DFT results

Mg4MnSe2Te3 (Imm2) by vdW-DF2 (remark: not the ground state) => net magnetization 0.50 μB/atom
cubic ZrZnGa (F-43m) by DFT (PBEsol) (remark: doubtful) => room-temperature resistivity 107.0 μΩ·cm
trigonal Ga5Sc3N8 (P3m1) by DFT (PBEsol) => wavenumber of the lowest-lying optical phonon at the Brillouin zone centre (negative if imaginary) 41.62 cm-1, orientationally averaged electronic relative permittivity εr,∞ 6.422, direction-averaged n(0) 2.534, Δn (ne − no) -0.013
monoclinic BiInS3 (P2_1/m) by MACE-MPA-0 (machine-learned potential) => formation enthalpy -0.45 eV atom⁻¹
CsRbLi3I5 (Cm) by PET-OMat-S+D3(BJ) (machine-learned potential) (remark: without LO-TO splitting) => top zone-centre optical mode 324 cm-1
InAlBP3 (Cm), +2.4% uniaxial strain along [010], other dimensions held by HSE06 hybrid DFT => theoretical band gap 1.31 eV
tetragonal Ti6Zn2AlIn3 (I4mm) by HSE12s => average DOS within approximately ±0.4 eV of the Fermi level 0.629 states/eV per atom, mixing energy relative to Ti3ZnAl2 and Ti3ZnIn2 in the P4/mmm structure 6.368 meV per atom
tetragonal InBN2 (P-4m2), ε_biax = +1.5% in the (110) plane, all other strains zero by r2SCAN meta-GGA => strain energy per atom 6.788 meV per atom, mean in-plane normal stress in the tension-positive convention 7.476 GPa
orthorhombic Ti6NbMo2Ni3 (Cmmm) by DFT-LDA (remark: doubtful: it includes the strain energy of another functional's geometry) => mixing energy relative to Ti2NbNi and Ti2MoNi in the P4/mmm structure 6.500 meV per atom
FeCoSi4 (I422) by PET-OMat-S (machine-learned potential) => formation enthalpy -0.29 eV atom⁻¹
Ti2Pt2NiCuAl2 (P-4m2) by DFT (PBEsol) => atomic volume 13.9 A^3/atom
orthorhombic MoPAs (Cmc2_1), -1.5% biaxial strain parallel to (001) by LAK => theoretical band gap 0.00 eV
rhombohedral BeZn3TeS3 (R3m) by PET-MAD-S 1.6 (machine-learned potential) => atomic volume 20.2 A^3/atom
tetragonal LaPdZnGa2 (I-4m2) by HSE06 hybrid DFT => atomic volume 19.8 A^3/atom
ZrTi2SnS8 (P2/m), +1.5% biaxial strain in the (001) plane, other dimensions held by r²SCAN+D3(BJ) => wavenumber of the lowest-lying optical phonon at the Brillouin zone centre (negative if imaginary) -94.54 cm-1
tetragonal K2GeCl6 (I4/m), shear strain of +4.5% between the [100] and [001] directions by DFT (PBEsol) => strain energy per atom 0.867 meV per atom, σ_shear 0.249 GPa
monoclinic PtNiS4 (P2/m) by vdW-DF-C09 (remark: doubtful: it relaxed to a cell whose proportions differ from the given one's by over 8%; without LO-TO splitting) => top zone-centre optical mode 351 cm-1
Ni2AgCuIn2 (P3m1) by r²SCAN+rVV10 => atomic volume 14.8 A^3/atom
SrScAgS3 (Cmcm) by HSE06 hybrid DFT => atomic volume 21.5 A^3/atom
monoclinic Ta5Ru (C2/m) by PBEsol+DMFT => highest long-lived on-site d-electron moment in the paramagnetic (PM) phase 0.050 μ_B, maximum equal-time d-shell moment 1.509 μ_B, ratio of the quasiparticle effective mass to the band mass 1.013
cubic Sc3FeO (Pm-3m), -1% biaxial strain parallel to (111) by DFT (PBEsol) => atomic volume 15.5 A^3/atom
marcasite-type RuAs2 (Pnnm), +3% uniaxial strain along [001] by DFT (PBEsol) => strain energy per atom 10.19 meV per atom, applied uniaxial stress (σ > 0 for tension) 6.445 GPa
monoclinic BeCdGeS2O2 (C2) by MACE-MPA-0+D3(BJ) (machine-learned potential) => atomic volume 15.6 A^3/atom
trigonal Cd5HgTe6 (P31m) by DFT-LDA (remark: doubtful: the gap is so narrow that the bands may be inverted) => electron band mass 0.02 m_0